- Nb2CP MAX phase, no spin: r2SCAN mean atomic volume 13.7 Å³ per atom
- neodymium magnesium tin oxide (Nd2MgSnO6) in P21/c: r2SCAN+rVV10 bulk elastic modulus 161 GPa
- Hg2SiO4 in Pbcn: r2SCAN+D4 shear modulus 17 GPa, Young's modulus E 43 GPa
- mullite-type Al5O6(BO3): HSE06 calculated E_gap 6.80 eV